DFT results

B1 sodium bromide, chlorine-on-bromine substitution (ClBr), site fraction 1/16 | DFT (PBE) | energy of substitution: -0.3 eV
gamma-InSe in R3m, Si substituting for In (site 1 of 2), 1 in 14 | PET-OMat-S+D3(BJ) (machine-learned potential) | energy of substitution: 1.0 eV
fluorite-type cobalt disilicide, zinc-on-silicon substitution (ZnSi), site fraction 1/16 | MACE-MPA-0 (machine-learned potential) | energy of substitution: 1.0 eV
BaPtSi3 in I4mm, Ir substituting for Pt, 1 in 5 | rev-vdW-DF2 (remark: doubtful: it includes the strain energy of another functional's geometry) | energy of substitution: 0.5 eV
In6P5As in C222, Zn substituting for In (next to 1 As and 3 P), 1 in 12 | r2SCAN+D3(BJ)-ATM | energy of substitution: 0.8 eV
NaMo3Se3 in P63/m, Ca substituting for Na, 1 in 4 | DFT-LDA (remark: doubtful: it includes the strain energy of another functional's geometry) | energy of substitution: -0.9 eV
cubic gallium nitride, indium-on-gallium substitution (InGa), site fraction 1/16 | MACE-MPA-0 (machine-learned potential) | energy of substitution: 1.4 eV
2H-molybdenum disulfide, indium-on-molybdenum substitution (InMo), site fraction 1/8 | DFT (PBEsol) (remark: doubtful: it includes the strain energy of another functional's geometry) | energy of substitution: 5.8 eV
BaMg2Tl in Fm-3m, Zn substituting for Tl, 1 in 8 | r2SCAN meta-GGA | energy of substitution: 0.6 eV
GaAl2PAs2 in P3m1, silicon-on-arsenic substitution (SiAs) (next to 4 Al), site fraction 1/8 | PET-MAD-S 1.6+D3(BJ) (machine-learned potential) | energy of substitution: 2.2 eV
zinc-blende silicon carbide, boron-on-silicon substitution (BSi), site fraction 1/27 | DFT (PBEsol) (remark: doubtful: it includes the strain energy of another functional's geometry) | energy of substitution: 2.5 eV
α-TiAu, zirconium-on-titanium substitution (ZrTi), site fraction 1/16 | DFT (PBE) | energy of substitution: -0.1 eV